First-principles data

| compound | space group | case | functional | average volume per atom [Å^3/atom] |
|---|---|---|---|---|
| Al2NP | P-6m2, no. 187 | - | rev-vdW-DF2 | 16.8 |
| GaAlNAs | P3m1 | -1.2% uniaxial strain along [11-20] | GGA-PBEsol | 16.0 |
| BaSrMg4Bi4 | P-3m1, no. 164 | - | GGA-PBE | 33.8 |
| Cd4SeTe3 | R3m | - | GGA-PBEsol | 32.7 |